Calculated properties

Q: What does DFT-r2SCAN give for the Y6In2O(111) surface [Fm-3m] (terminated by half a layer of O over Y3In)?
A: The tensile surface stress τ averaged over in-plane directions is 0.3 N/m.

Q: What does DFT-r2SCAN give for the (103) surface of Mn2FeAl3 [P4/mmm] (ending in Mn2FeAl3 over Mn2FeAl3)?
A: The tensile surface stress τ averaged over in-plane directions is 0.8 N/m.

Task: estimate the DFT-r2SCAN result for the TcP3(011) surface [Pnma] (terminated by P over TcP2).
Answer: tensile surface stress τ averaged over in-plane directions 0.4 N/m

Task: estimate the DFT-r2SCAN result for the Au2InGa2(0001) surface [P6_3/mmc] (terminated by Ga over Au).
Answer: tensile surface stress τ averaged over in-plane directions -1.0 N/m

Q: What does DFT-r2SCAN give for the TbIrGe2(100) surface [Immm] (terminated by TbIrGe2 over TbIrGe2)?
A: The tensile surface stress τ averaged over in-plane directions is 1.7 N/m.

Q: What does r²SCAN+rVV10 give for the SrSn4Te5(011) surface [Immm] (terminated by half a layer of Te over Sn, Te, Sn, Te and Sr)?
A: The tensile surface stress τ averaged over in-plane directions is -0.4 N/m.

Task: estimate the DFT-r2SCAN result for the Sc4GeS2(100) surface [Cmcm] (terminated by Sc4GeS2 over Sc4GeS2).
Answer: tensile surface stress τ averaged over in-plane directions -0.1 N/m

Q: What does DFT-r2SCAN give for the (100) surface of ScZr2Ni4Si4 [Immm] (ending in ScZr2Ni4Si4 over ScZr2Ni4Si4)?
A: The tensile surface stress τ averaged over in-plane directions is 2.2 N/m.

Q: What does DFT-r2SCAN give for the Ag3F4(0001) surface [P6_3/m] (terminated by Ag3F4 over Ag3F4)?
A: The tensile surface stress τ averaged over in-plane directions is 1.2 N/m.

Q: What does r²SCAN+U give for the (100) surface of Na3CoO3 [P-1] (ending in Na over Co)?
A: The tensile surface stress τ averaged over in-plane directions is 0.1 N/m.

Task: estimate the DFT-r2SCAN result for the (131) surface of Mg2TaN3 [C2/m] (ending in Mg2TaN3 over Mg2TaN3).
Answer: tensile surface stress τ averaged over in-plane directions 3.3 N/m

Q: What does DFT-r2SCAN give for the RbH2PO2(100) surface [Pnma] (terminated by H over RbPO2)?
A: The tensile surface stress τ averaged over in-plane directions is 0.0 N/m.

Task: estimate the r²SCAN+rVV10 result for the BiInS(40-1) surface [C2/m] (terminated by Bi over InS).
Answer: tensile surface stress τ averaged over in-plane directions 0.4 N/m

Q: What does DFT-r2SCAN give for a (10-1)-oriented surface of monoclinic TbO(OH) (terminated by H over O) (remark: 4f levels left out)?
A: The tensile surface stress τ averaged over in-plane directions is 1.3 N/m.

Task: estimate the DFT-r2SCAN result for the K2MoO4(20-1) surface [C2/m] (terminated by K over O).
Answer: tensile surface stress τ averaged over in-plane directions 0.2 N/m

Task: estimate the DFT-r2SCAN result for the (111) surface of V6GaSi [Pm-3] (ending in half a plane of Si over 3 V).
Answer: tensile surface stress τ averaged over in-plane directions 0.5 N/m

Task: estimate the DFT-r2SCAN result for the Cu4SiP8(110) surface [I4_1/a] (terminated by Cu over P, Cu and P).
Answer: tensile surface stress τ averaged over in-plane directions 0.6 N/m

Task: estimate the DFT-r2SCAN result for the BiCu3S3(011) surface [P2_12_12_1] (terminated by S over Cu and S).
Answer: tensile surface stress τ averaged over in-plane directions -0.1 N/m

Q: What does r²SCAN+U give for the BaMn(CO3)2(01-12) surface [R-3] (terminated by O over C, O, O and BaMn)?
A: The tensile surface stress τ averaged over in-plane directions is 0.6 N/m.

Task: estimate the DFT-r2SCAN result for the Ni2W(CN)8(101) surface [I4/mcm] (terminated by C over C (out of CN), N (out of CN) and N).
Answer: tensile surface stress τ averaged over in-plane directions -0.1 N/m

Task: estimate the r²SCAN+rVV10 result for the BaPtAs(100) surface [P2_13] (terminated by As over Ba).
Answer: tensile surface stress τ averaged over in-plane directions 1.1 N/m

Task: estimate the DFT-r2SCAN result for the (001) surface of ErNiGa [Pnma] (ending in Er over Ni).
Answer: tensile surface stress τ averaged over in-plane directions 1.9 N/m

Q: What does DFT-r2SCAN give for the Pb2As3O6Br(001) surface [P2_1/m] (terminated by Br over As)?
A: The tensile surface stress τ averaged over in-plane directions is 0.0 N/m.

Q: What does DFT-r2SCAN give for the Ba2EuReO6(100) surface [Fm-3m] (terminated by half a layer of Ba over O)?
A: The tensile surface stress τ averaged over in-plane directions is -1.2 N/m.